Simulation summary

hexagonal B4HfTi [P6/mmm, #191], (10-12)-oriented surface; r²SCAN; adsorption energy of whole H2O in r2SCAN -0.88 eV
Sc2TeO6 [P321]; the study of doping limits (r2SCAN, against HSE06's band edges); n-type doping limit below the conduction-band bottom 0.93 eV; p-type doping limit above the valence-band top 1.78 eV
monoclinic Sc3Se2Te2 [C2/m, #12]; r2SCAN+rVV10; shear modulus 37 GPa; Young's modulus 92 GPa
orthorhombic Ge2Hf [Cmcm, #63]; r²SCAN; bulk modulus 122 GPa
CuCd2GaSe4 [I-42m], neutral Se vacancy, Se-rich; r2SCAN+rVV10; defect formation energy 2.76 eV
corundum-type Cr2O3; r²SCAN; energy of formation -2.44 eV per atom [observed: formation enthalpy = -1139.7 kJ/mol (298 K)]
BeZnGe2As4 [I-42m], Ag on Zn's site; a hydrogen-like model (on r2SCAN's band mass) (remark: a hydrogen-like estimate); defect's acceptor level, above the valence-band top 0.02 eV; defect's deepest level, from the nearer band edge 0.02 eV
Cs4TlBi3 [P21/c]; r2SCAN+rVV10; volume 44.5 Å³ per atom
monoclinic FeO6SrTe [C2, #5]; r²SCAN; volume 13.7 Å³ per atom
monoclinic AsCa2NZn [P21/m, #11], (100)-oriented surface; r2SCAN+rVV10; surface energy 0.91 J/m²
chalcopyrite NaPN2 [I-42d]; HSE06; calculated band gap 6.16 eV
SiS [Cmc21]; GW (G₀W₀@r2SCAN); calculated band gap 1.16 eV
GdPdCd [P-62m]; r²SCAN; bulk modulus 87 GPa
cubic Mg7O32Sc16V [P-43m, #215], (100)-oriented surface; r²SCAN (remark: may be polar); surface energy 1.46 J/m²
rhombohedral In7Te10 [R32, #155], Na interstitial defect (Na(i)); the study of a defect (r2SCAN+rVV10, against HSE06's band edges); defect's formation energy in mid-gap, under the growth that favours it -0.17 eV; interstitial's formation energy in mid-gap, from its element -1.86 eV
trigonal CaCd2P2 [P-3m1, #164]; a search for surface states (r2SCAN+rVV10) (remark: may differ on a face or cut of like energy); calculated reach of empty surface states into the gap 0.00 eV; calculated reach of filled surface states into the gap 0.02 eV; calculated part of the gap that surface states fill 0.02 eV
tetragonal Cd15HgSe32Zn16 [I-4m2, #119]; HSEsol; calculated band gap 1.69 eV
Mn3Al [I4/mmm]; r²SCAN; volume 13.4 Å³ per atom
monoclinic CHf6N5 [C2/m, #12], dilute Nb dopant; r²SCAN; heat of solution of Nb on Hf's site -0.85 eV; heat of solution of Nb on Hf's site at saturation 0.14 eV; change of volume by one atom of Nb on Hf's site -1.4 Å³
cubic Ba2HoNbO6 [Fm-3m, #225]; DD-r2SCANH (remark: 4f levels left out); calculated band gap 5.37 eV
monoclinic Pb2Te3 [C2/c, #15], (10-1)-oriented surface; the study of adsorption in HSE06 (starting from r2SCAN+rVV10's structures); adsorption energy of CO by HSE06 -0.03 eV
monoclinic As4O15V2 [P21, #4]; an optimally tuned hybrid (PBE-based, with a spin-orbit correction); calculated excess of the least direct gap over the band gap, by the optimally tuned hybrid 0.00 eV
hexagonal BGe3Ta5 [P63/mcm, #193]; r2SCAN+rVV10; elongation of the equilibrium shape 1.03; flatness of the equilibrium shape 1; share of the equilibrium shape on its main form of face 36 %; mean surface energy of the equilibrium shape 2.39 J/m²; formation energy of a 5 nm particle -0.245 eV per atom; sphericity of the equilibrium shape 0.97
PrGeBi [Cmcm], (010) surface; r²SCAN; adsorption energy of whole N2 in r2SCAN -0.59 eV
monoclinic Al31Bi16PdSb16 [C2, #5], (001)-oriented surface; r2SCAN+rVV10; surface energy 0.83 J/m²
monoclinic Bi8In3Nb4O28Sb [P2/m, #10], nonmagnetic calculation; HSE06; volume 14.1 Å³ per atom
orthorhombic CCo2GeLa [Cmcm, #63], (111)-oriented surface; r²SCAN; surface energy 1.56 J/m²
monoclinic Hf4N6Sc [C2/m, #12]; r²SCAN; density 10.27 g/cm³; energy above competing phases 25 meV/atom; cohesive energy 7.23 eV/atom; states at Fermi level 0.15 per eV per atom
Rb2Na16Ba [R3m]; r2SCAN+rVV10; energy of formation 0.02 eV per atom
tetragonal SbZr3 [I-4, #82]; r²SCAN; volume 23.2 Å³ per atom
Ni4Pt5 [C2/m]; r2SCAN+rVV10; energy of formation -0.08 eV per atom
hexagonal Tl3Y5 [P63/mcm, #193]; r2SCAN+rVV10; energy of formation -0.48 eV per atom